## orthorhombic Hf0.5Zr0.5O2 capacitor with TiN(111) electrodes and an excess of 5.6 oxygen atoms per nm², Ti atom (bonded to 3 N at 2.08 to 2.09 Å and 2 O at 2.17 to 2.28 Å; 3.3 Å from the defect's centre; in the electrode's outer plane that the polarization points towards) at H on O's site (1.9 Å into the orthorhombic Hf0.5Zr0.5O2 from the electrode's outer plane that the polarization points towards) in a stack
PBEsol ΔSCF on r²SCAN geometries results
remark: atoms' shifts narrowly missed their lab check; one small model of the interface; the oxide has a head-to-head domain wall
Ti 2p3/2 XPS peak position in binding energy (EF = 0, calibrated to one measured peak): 455.17 eV
ΔBE of Ti 2p (reference: mean line inside the electrode, defect absent): -0.43 eV
initial-state contribution to the Ti 2p core-level shift relative to the mean line position inside the electrode without the defect: -0.28 eV
core-hole relaxation part of the Ti 2p chemical shift with respect to the average line inside the electrode in the pristine structure: -0.15 eV

## 4H-carborundum, (Mg_Si–As_Si) defect complex, 4H polytype, charge -1, C1 symmetry, local vibrational mode: the 3rd highest of 5, mostly of atoms other than the defect's Mg, in a phonon gap
RPBE at r²SCAN's lattice results
remark: its lab check passed, but had no case like this; the structure may be metastable in r2SCAN
harmonic vibrational wavenumber: 699 cm-1

## reaction 13 Al(CH3CH(CH2)CH3)3(g) + 9 Cu(P(CH3)3)(acac)(g) → Cu9Al4(s) + 9 Al(CH3CH(CH2)CH3)2(acac)(g) + 21 CH3C(CH2)CH3(g) + 9 P(CH3)3(g) + 21/2 H2(g), acac: acetylacetonate
r²SCAN+rVV10//rev-vdW-DF2 results
remark: this method missed its lab check, putting depositions too far uphill
electronic energy change of the reaction, ΔE: -8.94 eV
reaction free energy ΔG(T = 200 °C, pi = 1 bar for each gas): -29.76 eV
reaction free energy ΔG(T = 300 °C, pi = 1 bar for each gas): -33.43 eV
reaction free energy ΔG(T = 400 °C, pi = 1 bar for each gas): -37.09 eV

## additional C atom in a-Ta75Si25, in one cell, at the highest saddle of the easiest endless path, with nearby atoms Ta 2.02, Ta 2.05, Ta 2.11, Ta 2.30, Ta 2.33 Å away
r2SCAN results
remark: a learned potential made the glass
q_Bader(C): -1.71 e
approximate partial molar volume of carbon (per atom): 8.7 Å³
largest shift in a host atom's position (one tantalum atom): 0.43 Å